First-principles data

compound & space group & system & theory & remark & result \\
\hline
beta-Si3N4 & P63/m & interstitial H next to interstitial H, charge -1, spin 1/2, about Cs symmetry, nucleus: N with 3 Si at 1.71 to 1.75 Å, 1.75 Å from the atom with the most spin, mean of 2 alike, the higher in isotropic coupling's size of 2 such & DD-PBE0 on HSE06 geometries & this charge is never the stable one & isotropic ¹⁴N hyperfine coupling a 40.7 MHz; axial ¹⁴N hyperfine coupling b (A∥ = a + 2b) 1.36 MHz; quadrupole coupling eQVzz/h of ¹⁴N -2.15 MHz; net spin on the atom (in its Voronoi cell) 0.059 electrons \\
the aqueous conversion of [Cu(C3H6NO2)(H2O)4]⁺ (octahedral, doublet, ligand bound by 1 amine N and 1 carboxyl O) to [Cu(C3H6NO2)(H2O)2]⁺ (square planar, doublet, ligand bound by 1 amine N and 1 carboxyl O) & - & balanced by liquid water; ligand, in any protonation state: L-alaninate & r2SCAN-D4/SMD//B3LYP-D4 with no outer waters & not checked against measurements & standard Gibbs energy change at 25 °C 7.7 kJ/mol \\
Ta at the (11-21)[1-100] symmetric tilt grain boundary in hcp Ru & - & substituting for Ru, 1.19 solute atoms per nm² & r2SCAN + Landauer transport & this method missed its lab check on pure metals' clean boundaries; may not be converged & specific resistance added to the clean boundary's 0.061 fΩ m²; specific resistance 0.457 fΩ m²; mean electron reflection probability 41.7 %; Landauer conductance per area 0.9127 ×10¹⁵ S/m² \\
amorphous MoO₃ surface bearing 4.1 OH groups per square nanometer, a model of the native oxide on Mo metal & - & tricarbonyl(trimethylenemethane)ruthenium adsorbed on a full inhibitor layer of acetic acid (bound by AcOH + OH* → C2H3O2* + H2O; 4.1 per nm²), less one molecule per cell,, 1.46 nm² of surface per supercell & optB88-vdW//r2SCAN+rVV10 & not checked against measurements; a structure isn't fully relaxed; one patch of a glass that a learned potential made; the reference layer relaxed to a lower form & molecular adsorption energy (negative if bound) -0.71 eV \\
gas-phase reaction YCp2(iBu) → YCp2 + iBu & - & - & PBE0-D3(BJ) & not checked against measurements & bond dissociation enthalpy at 298 K 275.4 kJ/mol; reaction entropy at 298 K and 1 bar 216 J/(mol K) \\
Cu & No. 225 & - & r²SCAN & not checked against measurements & bulk ballistic conductance per area at 300 K (along [001]) 1.11 ×10¹⁵ S/m² \\
hydroxylated MgO(111), with 13.1 bridging OH per nm² & - & surface Mg atom (bonded to 6 O; 1.1 Å below the surface's top heavy atom; one of 12 alike) & PBEsol ΔSCF on r2SCAN+rVV10 geometries & - & core-level Mg 2p3/2 binding-energy shift (relative to the substrate's own line) 0.14 eV \\
the gas-phase ion-pair formation e⁻ + HfH3Cl → HfH3⁺ + Cl⁻ + e⁻ & - & - & ωB97M-V//ωB97X-D3(BJ) & not checked against measurements & thermochemical threshold energy at 0 K 9.34 eV \\
graphite (0001) & - & one impact of a neutral 14 eV Ar atom, θi = 60° from the normal, impact parameters b1 = 1.80 Å and b2 = 0.95 Å (both top-layer C), Ts = 0 K & r2SCAN molecular dynamics & not checked against measurements; one trajectory, not a mean & kinetic energy of the reflected Ar 9.61 eV; share of its energy that the reflected Ar keeps 68.7 %; exit angle of the reflected Ar (from the normal) 66 degrees; scattering angle of the reflected Ar (from its incident direction) 54 degrees \\
AlN & - & S at the N position, charge +1, atom: N with 4 Al at 1.91 to 1.93 Å, 4.9 Å from the defect & r2SCAN ΔSCF & such values missed their lab check & core-level N 1s binding-energy shift (relative to the perfect crystal) 0.60 eV; initial-state part of the N 1s shift (relative to the perfect crystal) 0.69 eV; final-state (screening) part of the N 1s shift (relative to the perfect crystal) -0.09 eV \\
a-InZnO (In:Zn = 1:2) & - & 12 O atoms (those within 4 Å of the defect) at an O vacancy holding one H (charge +1; as H on metal; the missing O was bonded to 1 In and 2 Zn; nearest metals Zn at 1.9 Å, In at 2.0 Å, Zn at 2.0 Å, In at 3.2 Å and Zn at 3.3 Å) & r²SCAN & not checked against measurements; a learned potential made the glass; without the cell's charged background, about 0.2 eV higher per unit of positive charge & mean initial-state O 1s binding-energy shift (relative to the same atoms without the defect) 0.13 eV \\
reaction TiCpCl* → Ti(Cp)* + Cl* on N/Ti-terminated TiN(100) & - & - & rev-vdW-DF2 & this method puts whole depositions too far uphill & reaction energy (each species adsorbed separately) 1.29 eV \\
amorphous Ta₂O₅ surface with an OH density of 4.7 nm⁻² & - & reaction O-H* + MoO2Br2 → O-MoOBr2(OH)*, 1.27 nm² of surface per supercell & optB88-vdW//r2SCAN+rVV10 & r2SCAN+rVV10 missed its lab check on barriers; a higher saddle may lie on the way; one patch of a glass that a learned potential made; other bonds change too; the slab has a lower form & transition-state energy (relative to the separated reactants) -1.30 eV \\
gaseous SbH2(OiPr) & - & name: dihydrido(isopropoxo)antimony & binary-encounter-Bethe (BEB) theory on Hartree-Fock orbitals with an ωB97M-V threshold & not checked against measurements & total electron-impact ionization cross section at 10 eV 0.0659 Å²; total electron-impact ionization cross section at 12 eV 0.550 Å²; total electron-impact ionization cross section at 15 eV 1.95 Å²; total electron-impact ionization cross section at 20 eV 5.13 Å²; total electron-impact ionization cross section at 30 eV 9.81 Å²; total electron-impact ionization cross section at 50 eV 13.5 Å² \\
α-cristobalite SiO₂(101) with a single-silanol density of 4.9 nm⁻², after 0.6 nm⁻² of OH were swapped for F & - & periodic surface cell, 1.63 nm² in area & r2SCAN+rVV10 & - & shift of the vacuum level from the unmodified surface (against the potential deep in the slab) 0.07 eV \\
monoclinic As₂Se₃ & - & P at the Se position, 4e Wyckoff site, 2 As neighbours, mean distance 2.41 Å & r2SCAN+rVV10 & - & distance from the P atom to its nearest neighbour, Se (charge +1) 2.29 Å; displacement of the P atom from the lattice site (charge +1) 0.37 Å; distance from the P atom to its nearest neighbour, As (charge 0) 2.33 Å; displacement of the P atom from the lattice site (charge 0) 0.48 Å; distance from the P atom to its nearest neighbour, As (charge -1) 2.29 Å; displacement of the P atom from the lattice site (charge -1) 0.40 Å \\
substitutional Si on the Ni sublattice at the Σ7 (321)/[1̄11] STGB in CsCl-type NiAl & - & one impurity atom per 0.92 nm² & RPBE & not checked against measurements & segregation energy from a substitutional site in bulk NiAl (negative if bound) (most stable site) -1.20 eV \\
the aqueous conversion of [NiCl3(OH)(H2O)]²⁻ (distorted trigonal bipyramidal, triplet) to [NiCl3(OH)]²⁻ (tetrahedral, triplet) & - & balanced by liquid water & r2SCAN-D4/SMD//B3LYP-D4 with no outer waters & not checked against measurements; a species may have a lower form & standard Gibbs energy change at 25 °C -11.5 kJ/mol \\
Mo & No. 229 & substitutional V (Mo site) at the 1/2⟨111⟩ dislocation of edge character, b = 1/2⟨111⟩, ξ ∥ ⟨112⟩, (110) glide plane, defect repeated periodically every 7.7 Å along the line & GGA-PBEsol & - & distance from V to its nearest atom (at the core) 2.38 Å; Löwdin charge of V (at the core) 0.27 e; distance of its best site from the core's centre 0.9 Å; excess Voronoi volume of its best site in the clean core -3.4 % \\
a-SiCN:H with 21 at.% H (modeled as Si₄₆N₃₂C₂₆H₂₈) & - & one HCl molecule, most stable site in a single supercell, center 1.6 Å from the nearest unperturbed host atom, shortest guest–host distance d(H–N) = 1.92 Å, static & r2SCAN+rVV10 & the glass is a bond-switching model; bonds of the glass change; for the intact gas, which may also react with the glass; counted from a lower form of the glass & Bader charge of the molecule -0.05 e; bond length in the molecule 1.333 Å; largest displacement of an atom of the glass 3.19 Å; strain energy of the glass 0.06 eV \\
CsHgBr₃ & No. 221 & cell and coordinates from the r²SCAN meta-GGA & LAK + Boltzmann transport with a constant mean free path & not checked against measurements; without dispersion, so weakly bound layers or chains may lie too far apart; its Fermi surface is small, so slight doping could change this greatly & transverse orbital magnetoresistance Δρ/ρ (averaged over three axes, with field times mean free path at 100 T nm) 3.8 %; transverse orbital magnetoresistance Δρ/ρ (averaged over three axes, with field times mean free path at 1000 T nm) 91 %; longitudinal orbital magnetoresistance Δρ/ρ (averaged over three axes, with field times mean free path at 100 T nm) 0.20 %; longitudinal orbital magnetoresistance Δρ/ρ (averaged over three axes, with field times mean free path at 1000 T nm) 0.80 % \\
Zn & No. 194 & cleavage along the (101̄0) plane, interlayer spacing 1.51 Å at the cleavage plane & RPBE on rescaled r2SCAN geometries & not checked against measurements; may depend on the slab's thickness & relaxed work of separation (both faces together, in the 1×1 cell) 1.164 J/m² \\
the reaction SiCH3* → CH3* + Si* on Ni/Si-terminated NiSi(111) & - & - & harmonic transition-state theory on optB88-vdW//rev-vdW-DF2 & the same calculation in rev-vdW-DF2 missed its lab check on barriers & log10 of the forward rate constant in s⁻¹ (200 °C) -1.2; log10 of the forward rate constant in s⁻¹ (300 °C) 1.2; log10 of the forward rate constant in s⁻¹ (400 °C) 2.8; log10 of the backward rate constant in s⁻¹ (300 °C, per site at unit coverages) -1.2 \\
amorphous Al₂O₃ surface with an OH density of 7.2 nm⁻² & - & inhibitor layer of CF3COOH (bound by CF3COOH + OH* → C2O2F3* + H2O), 1.11 nm² of surface per supercell & rev-vdW-DF2//r2SCAN+rVV10 & r2SCAN+rVV10 missed its lab check on layers' densities and losses; one patch of a glass that a learned potential made; the slab has a lower form & reaction energy per added molecule (from 0 to 0.9 per nm²) -0.84 eV; reaction energy per added molecule (from 0.9 to 1.8 per nm²) -0.84 eV; reaction energy per added molecule (from 1.8 to 2.7 per nm²) -0.31 eV; reaction energy per added molecule (from 2.7 to 3.6 per nm²) -0.17 eV; reaction energy per added molecule (from 3.6 to 4.5 per nm²) 0.30 eV \\